First-principles data

crystal	symmetry	system	theory	remark	result	experiment
Sr₂NiH₅(100) surface	I4mm	thickness t = 7.8 Å	GGA-PBEsol	-	work function 2.39 eV	-
Pd8AgZn2	C2/m	-	PET-OMAD-S (machine-learned potential)	-	shear modulus (Hill average) 53.72 GPa; Young's modulus (Hill average) 145.9 GPa; Poisson's ratio (Hill average) 0.358; longitudinal speed of sound in a polycrystal 4.618 km/s; transverse speed of sound in a polycrystal 2.172 km/s; elastic Debye temperature 298.8 K	-
Ag₂CoAlF₇ weberite	-	neutral V_{Ag} defect (4-fold site), 44-atom simulation cell	r²SCAN	-	net spin moment of the cell 13 μB; largest spin moment on one atom 2.880 μB	-
ordered In₀.₂₅Ga₀.₅Al₀.₂₅P	I4̄	Zn_{Al} defect, 1 of 5 replaced	SevenNet-0 (machine-learned potential)	-	substitution energy 0.86 eV	-
ordered InSe₀.₇₅S₀.₂₅	-	2D slab	HSEsol+SOC	doubtful	ionization energy 6.56 eV	-
Cu₂HgSnTe₄	I4̄2m	Lu_{Sn} defect, 1 of 4 replaced	LDA	-	theoretical gap between filled and empty levels 0.000 eV	-
Au2In6Sn	P-3m1	-	GGA-PBEsol	-	energy of formation -0.14 eV/atom	-
Hg₄SrZn₃O₈	R3̄m	-	MACE-MPA-0+D3(BJ) (machine-learned potential)	-	shear modulus (Hill average) 16.56 GPa; Young's modulus (Hill average) 46.85 GPa; elastic constant C11 122.6 GPa; elastic constant C12 52.99 GPa; elastic constant C13 62.20 GPa; elastic constant C33 279.9 GPa	-
C11b Ti₂Pd	-	vanadium on the palladium site, 1 of 9 replaced	HSE	-	density of states within about 0.4 eV of the Fermi level 0.523 states/eV per atom; spin polarisation near the Fermi level 0.92 %; net spin moment of the cell 3.753 μB; largest spin moment on one atom 2.567 μB	-
ZrTiPd	P4/nmm	(001) surface, 10.5 Å film	r²SCAN+rVV10	-	work function 4.30 eV	-
Mg3In2SnO8	Cm	neutral Mg-on-In antisite (site 1 of 2), 28-atom cell	r²SCAN+rVV10	-	net spin moment of the cell 1 μB; largest spin moment on one atom 0.230 μB	-
In₂GaSe₂S	P3m1	-	r²SCAN+D3(BJ)	-	lattice constant a 3.878 Å; lattice constant c 24.65 Å	-
InAl₂NP₂	I4̄m2	O_{N} defect, 1 of 5 replaced	mTASK	-	theoretical widest gap near the Fermi level 0.996 eV; theoretical gap between filled and empty levels 0.000 eV	-
Na₃NbSe₄	I4̄3m	neutral V_{Se} defect, 32-atom simulation cell	r²SCAN	doubtful: the run may have ended in a false, metastable or unconverged electronic or spin state	net spin moment of the cell 2 μB; largest spin moment on one atom 1.063 μB	-
CaScSe₂(110) surface	P4/mmm	thickness t = 14.0 Å	GGA-PBEsol	-	surface energy 0.44 J/m2	-
ordered Mg₀.₄Cd₀.₆S₀.₂Te₀.₈(112̄0) surface	R3m	thickness t = 8.9 Å	HSE	-	theoretical smallest direct gap 2.587 eV	-
WC-type vanadium(III) nitride	-	-	GGA-PBEsol	-	density of states within about 0.4 eV of the Fermi level 0.241 states/eV per atom; shear modulus (Hill average) 281.4 GPa; Young's modulus (Hill average) 670.6 GPa; elastic constant C11 671.2 GPa; elastic constant C12 206.7 GPa; elastic constant C13 143.2 GPa	VN (NaCl type, Fm-3m): shear modulus 142 GPa; VN (cubic, Fm-3m): Young's modulus 380 GPa (298 K)
MnFePtNi₃(110) surface	P4mm	thickness t = 3.7 Å	HSEsol	-	theoretical band gap 0.00 eV	-
La₂RhAu₃Zn₄	P4̄m2	-	HSE03	-	density of states within about 0.4 eV of the Fermi level 0.512 states/eV per atom	-
ZrNiInSe₃	Cmcm	Mn_{Ni} defect, 1 of 6 replaced	PBEsol+DMFT	-	largest lasting moment of a d shell in the paramagnet 4.154 μB; largest instantaneous moment of a d shell 4.232 μB	-
Co₃CSn	R3̄m	-	r²SCAN	-	net moment 0.57 μB/atom	-
La₆PSb₅	C2/m	-	r²SCAN	-	volume 34.0 Å³/atom	-
wurtzite beryllium selenide	-	-	GGA-PBEsol	-	onset of strong absorption (10 per μm) 4.534 eV; reflectance at 589 nm 21.09 %; refractive index at 589 nm 2.699; extinction coefficient at 589 nm 0.000; refractive index at 193 nm 2.711; extinction coefficient at 193 nm 2.738	-
SrPd₂Ge₂	I4/mmm	-	GGA-PBEsol	-	density of states within about 0.2 eV of the Fermi level 0.548 states/eV per atom	-